Calculated properties

Compound	Space group	Case	Method	Remark	Activation energy for diffusion in the basal plane (formation + migration), stoichiometric crystal at 300 °C [eV]	Activation enthalpy for diffusion parallel to c, ΔHf + ΔHm, at stoichiometry and 300 °C [eV]
molybdenum disilicide	I4/mmm	silicon vacancy (V_Si)	RPBE	the same calculation in r2SCAN missed its lab check on diffusion in compounds; may not be converged with the cell's size	2.64	3.22